Within hybrid DFT (HSE06), a (010) film of Hg3ZnS4 (about 8 Å thick (on the ordered crystal's own axes), with Se for the outermost S) is found to have an EA of 4.2 eV. The (001) surface of SnZnO2 (space group P-1) (22.2 Å film) was studied in DFT (r2SCAN), where its EA equals 3.6 eV.